First-principles data

When the intermediate in the aqueous cleavage of the Si-C bond of Si(OH)3-C6H5 (a cluster model of a low-k film, as made or after a plasma) by acid hydrolysis with H3O⁺ (3 further explicit waters, etchant at 1 mol/L, direct path with no adduct; at this point: with the bond whole) is calculated with B3LYP-D4/C-PCM, the Si(central)–C(leaving) bond length is 2.148 Å. When perovskite-type BaTiO3 in which strontium replaces 4 of the barium atoms and zirconium replaces 4 of the titanium atoms in 8 formula units (SQS, no configurational averaging, zero stress, space group: P1, pseudocubic axes: a ≤ b ≤ c) is calculated with DFT-PBEsol (remark: not checked against measurements; the cell is polar, so this may be a frozen ferroelectric's response; includes local shifts around the defects), the polarization estimated from nominal ionic charges is 14.4 μC cm⁻². When the reaction Rh(Me-amd)(CO)2* → Rh(CO)2* + Me-amd* on Rh(111) precovered with 15.9 Zn per nm² (1.57 nm² cell, Me-amd: N,N'-dimethylacetamidinate) is calculated with harmonic transition-state theory on rev-vdW-DF2 (remark: this method missed its lab check on clean surfaces' barriers; the saddle is mainly another motion than the bond's breaking; may be too fast, as any rise to the separated fragments isn't counted), the log10 of the rate constant of the forward reaction in s⁻¹ at 200 °C is 10.5, the log10 of the rate constant of the forward reaction in s⁻¹ at 300 °C is 10.9, the log10 of the rate constant of the forward reaction in s⁻¹ at 400 °C is 11.1 and the base-10 logarithm of the reactive sticking coefficient at 300 °C is 0.0. We ran HISS on a near-interface N dangling bond with mixed back bonds (two Si, one Ga) for Si3N4 on polar-oriented GaN (1.3 Å into the amorphous Si3N4 from interface 1, the Ga face, (0001), of GaN against Si3N4, Fermi level at the VBM of GaN, against H2 molecules) (remark: one site in one model; the carrier is trapped on other atoms nearby; not checked against measurements) and found that its defect formation energy from the H-passivated site, charge state 0 is 2.31 eV. When a C atom (in C4H10AlO; bonded to H, O and 2 C) of the adsorbed product of the step AlMe2(OiPr) → AlMe(OiPr)* + Me* on bare Ge(100) slab with p(2×2) dimer buckling (surface coverage 0.78 nm⁻²) is calculated with PBEsol ΔSCF on r2SCAN+rVV10 geometries (remark: not checked against measurements; the product may have lower forms; less sure, as electrons probably drifted into a level that the hole pulls down), the shift in carbon 1s binding energy from that of carbon bonded to H, O and 2 C in an isolated AlMe2(OiPr) molecule is -0.27 eV. When antisite silicon on the hafnium sublattice adjacent to antisite silicon on the hafnium sublattice in hafnium(IV) silicate (space group I41/amd) (charge state -2) is calculated with DFT-r2SCAN, the Bader charge on a single Si atom at 0.7 Å from the defect centre is 3.09 e, the Bader charge on a single O atom at 1.4 Å from the defect centre is -1.62 e, the Bader charge on a single O atom at 1.5 Å from the defect centre is -1.61 e, the Bader charge on a single Si atom at 2.1 Å from the defect centre is 1.83 e, the Bader charge on a single O atom at 2.3 Å from the defect centre is -1.58 e and the Bader charge on a single O atom at 2.4 Å from the defect centre is -1.61 e. When Si on Ga's site next to Zn on Ga's site in β-Ga2O3 (space group C2/m) (charge +1, spin 1/2, on the Ga site with 4 O at a mean 1.84 Å and the Ga site with 4 O at a mean 1.84 Å, about C1 symmetry) is calculated with r2SCAN on HSE06 geometries, the total net spin on gallium atoms is -0.02 electrons, the total net spin on oxygen atoms is 1.01 electrons, the total net spin on silicon atoms is 0.00 electrons and the total net spin on zinc atoms is 0.01 electrons. When Ir in solid solution in tungsten monocarbide (space group P-6m2) (Δμi ≤ 0 and vacancy E_f ≥ 0 as the only bounds on the rich limits, no limits from other compounds) is calculated with RPBE on r2SCAN geometries (remark: the same calculation in r2SCAN missed its lab check; this route is in doubt), the equilibrium activation energy Q for diffusion via C vacancies in the W-rich limit, measured from its lowest-energy site is 9.96 eV and the Q (V_C mechanism, equilibrium, C-rich, from the most stable site) is 11.18 eV. When an oxygen vacancy defect adjacent to lutetium substituting for hafnium in monoclinic hafnium(IV) oxide (space group P21/c) (at the O site with 3 Hf neighbors (average distance 2.08 Å), spin moment 0 μB in the -1 charge state and 1 μB in the -2 charge state) is calculated with DFT-HSE06 (remark: the pair isn't bound at some charges; from an extrapolated curve; such values missed their lab check), the relaxation energy in charge state -2, from the equilibrium geometry of charge state -1 is 0.71 eV and the S (q = -2, from the q = -1 geometry) is 17. We ran PBEsol on rescaled r2SCAN geometries on carbon hopping between interstitial positions in tantalum(III) nitride (space group P-62m) (in its equilibrium configuration C kicks out a host N atom and occupies its site) (remark: not checked against measurements; the lowest interstitial has a host atom off its site, which may take a high barrier to reach; in the undisturbed crystal it would dissolve less, bind to vacancies much more strongly and perhaps move faster; a lower path may have been missed; reaching this path from the most stable site may cost more) and found that its classical energy barrier to three-dimensional migration (no ZPE) is 4.85 eV and its ZPE-corrected 3D migration barrier (ZPE from r2SCAN) is 4.83 eV. When the band of the O-H stretch of OH bonded to Hf (the 2nd highest in wavenumber of 3 such; one mode per cell) at the reacting site before the step Hf-O-H* + Zr(NMe2)4 → Hf-O-Zr(NMe2)3* + HNMe2 (earlier: HfCl4 binds at O-H and loses Cl as HCl, then H2O replaces the grafted group's Cl with OH, releasing HCl (three times)) on (101) surface of α-cristobalite SiO2 with 4.9 Q³ silanols/nm² (simulation cell of 1.6 nm²) is calculated with rev-vdW-DF2, the average interatomic distance in the bonds that stretch is 0.969 Å. We ran r2SCAN with semicore states on an In atom (bonded to 6 O at 2.12 to 2.33 Å) in amorphous In-Ga-Zn-O (In:Ga:Zn = 2:1:3) (sample 7, generated by quenching, no defect introduced) (remark: such values missed their lab check, which had only other elements; a learned potential made the glass) and found that its C_Q (e²qQ/h) of ¹¹⁵In is -211 MHz. We ran r2SCAN+rVV10//rev-vdW-DF2 on the sublimation In2(C8H15N2)2(Me)4(s) → In2(C8H15N2)2(Me)4(g) (C8H15N2 has SMILES CC(C)(C)N=C1CCC[N-]1) (molecular crystal, sp. gr. P21/c, Z(primitive) = 4, assumed isotypic with the Al analogue) (remark: the same calculation in rev-vdW-DF2 missed its lab check on differences between like compounds; the real compound may be bridged, and far less volatile) and found that its magnitude of the static lattice energy (vibrations neglected) is 147.8 kJ/mol and its Δ_subH at 298 K (approximated by static Δ_subE − 2RT) is 142.9 kJ/mol. When an O atom (neighbours Ga at 1.81 Å (which has 4 O), Ga at 1.89 Å (5 O), Ga at 2.00 Å (4 O); 2.4 Å from the defect) at an O vacancy with one H 4.1 Å away (charge +1; as H on metal; the missing O was bonded to 3 Ga; the metals nearest to the vacant site are Ga at 2.2 Å, Ga at 2.6 Å, Ga at 2.9 Å, Ga at 3.1 Å and Ga at 3.1 Å) in amorphous In-Ga oxide (In:Ga = 1:5) is calculated with r2SCAN ΔSCF (remark: not checked against measurements; a learned potential made the glass; without the cell's charged background, about 0.2 eV higher per unit of positive charge), the O 1s core-level binding energy shift relative to the O average in the defect-free film is -0.23 eV. We ran DFT-HSE06 on N_Si + H near the Si4O5N2/Si(001) interface (in the silicon, 7.3 Å away from interface 1) (remark: one site in one model; the passivant doesn't stay bonded at the defect; not checked against measurements) and found that its binding energy Eb (> 0 if bound) with respect to the H interstitial 5.5 Å deep in Si, for EF at the Si VBM is 1.11 eV, its E_bind w.r.t. interstitial H lying 5.5 Å into the Si (mid-gap Fermi energy in Si, positive for exothermic binding) is 1.89 eV and its H binding energy referenced to an interstitial site 5.5 Å inside the Si (Fermi energy at the CBM of Si, positive if favorable) is 1.64 eV. When the reaction Ir(MeCp)(cod)* → Ir(cod)* + (MeCp)* on Ir(111) precovered with 5.0 O per nm² (1.61 nm² cell, cod: 1,5-cyclooctadiene) is calculated with harmonic transition-state theory on RPBE//rev-vdW-DF2 (remark: the barrier may be too high, as the path starts above the reactants' lowest state; the saddle is mainly another motion than the bond's breaking; may be too fast, as any rise to the separated fragments isn't counted; the reactant is unbound in this method, so this means little), the log10 of the rate constant of the forward reaction in s⁻¹ at 200 °C is -6.0, the log10 of the rate constant of the forward reaction in s⁻¹ at 300 °C is -2.6 and the log10 of the rate constant of the forward reaction in s⁻¹ at 400 °C is -0.2. When an oxygen vacancy defect adjacent to silver substituting for zinc in B4 zinc monoxide (charge 0, spin 1/2, about Cs symmetry, nucleus: Zn with 3 O at 1.94 to 1.95 Å, 2.77 Å from the atom with the most spin, mean of 2 alike) is calculated with DFT-HSE06 (remark: this charge is never the stable one; the isotropic part lacks core polarization), the isotropic part of the zinc-67 hyperfine coupling is 71.3 MHz and the ⁶⁷Zn anisotropic hyperfine constant b (A∥ = a + 2b) is 6.48 MHz. When an Al atom (bonded to O and 2 C, and to O of the surface) of intact adsorbed AlMe2(OiPr) on bare monoclinic ZrO2(-111) (coverage 0.75 per nm²) is calculated with HSE06 ΔSCF on r2SCAN+rVV10 geometries (remark: not checked against measurements), the Al 2p3/2 binding energy shift vs. gaseous dimethylaluminum isopropoxide (reference Al bonded to O and 2 C) is -1.17 eV. When the (100) face of aluminium nitride (space group F-43m) (N termination, N site 2.05 Å deeper than the outermost atom, 19.7 Å slab with Al-terminated back face, cleaved at a 1.09 Å interplanar gap, geometry optimized with 1×1 periodicity) is calculated with DFT-r2SCAN (remark: may depend on the slab's thickness), the vertical shift from the bulk lattice site (positive towards the vacuum) is -0.01 Å, the magnitude of the lateral shift from the unrelaxed bulk position is 0.00 Å, the q_Bader is -2.35 e, the shortest nitrogen-aluminum distance is 1.882 Å and the magnetic moment on the atom is 0.09 Bohr magnetons. We ran DFT-r2SCAN on the 12 O atoms (those within 4 Å of the defect) at interstitial H (charge -1; as H on metal; nearest metals Ga at 1.6 Å, Ga at 2.7 Å, Zn at 2.7 Å, Zn at 3.0 Å and Zn at 3.3 Å) in amorphous In-Ga-Zn oxide (In:Ga:Zn = 1:2:1) (remark: not checked against measurements; a learned potential made the glass; usually not the lowest form at this charge; without the cell's charged background, about 0.2 eV higher per unit of positive charge) and found that its mean initial-state ΔEB(O 1s) relative to the same atoms with no defect is -0.29 eV. We ran DFT-r2SCAN on a Zn atom (bonded to 4 O; 3.81 Å from the defect) at an O vacancy holding one H (charge -1; as H on metal; the missing O was bonded to 1 In and 3 Zn; nearest metals Zn at 1.6 Å, Zn at 1.9 Å, In at 2.1 Å, Zn at 2.5 Å and Zn at 3.1 Å) in amorphous In-Zn-O with In:Zn = 1:5 (remark: not checked against measurements; a learned potential made the glass; it may ionize in a larger cell; metals trap two of the electrons, and in HSE06 such forms are almost never as stable as charge +1; without the cell's charged background, about 0.2 eV higher per unit of positive charge; with the core hole its sign may differ) and found that its Zn 1s binding energy shift in the initial-state approximation, relative to the Zn mean in the pristine film is 0.29 eV and its Zn 1s BE shift (initial state only, same atom, defective minus pristine) is -0.12 eV. When As on In's site near the interface of HfO2 on In-terminated InAs(001) (6.7 Å into the InAs from interface 2, the lower cation-terminated (001) face of InAs against HfO2, at a site bonded to 4 As) is calculated with TASK (remark: one site in one model; shallow levels aren't counted), the preferred charge state in the p-type limit (Fermi level at the InAs VBM) is 2 e and the equilibrium charge state with EF at the conduction band edge of InAs is 0.00 e. When a near-interface carbon interstitial in Al2O3/4H-SiC(0001) (depth 1.1 Å in a-Al2O3 from interface 1 with the Si face (0001) of 4H-SiC, bonding 1Al+2O (charge +2) and 3Al+1O (charge -2)) is calculated with DFT-r2SCAN (remark: one site in one model; a metastable level in HSE06; includes a wider rearrangement of the stack; the defect moves or rebonds away from this site; not converged with the cell's size; its depth differs with its charge; the same calculation in HSE06 missed its lab check), the defect level (-1/-2) above EV of 4H-SiC is 1.55 eV. When interstitial O in TiC (space group Fm-3m) (O takes a site of C and pushes that atom out, under 1 bar each of H2O and H2, if no compound forms) is calculated with RPBE on rescaled r2SCAN geometries (remark: not checked against measurements), the log₁₀ ceq (dissolved O atoms per host atom, T = 100 °C) is -20.8, the log₁₀ ceq (dissolved O atoms per host atom, T = 400 °C) is -12.1 and the log₁₀ ceq (dissolved O atoms per host atom, T = 800 °C) is -8.0.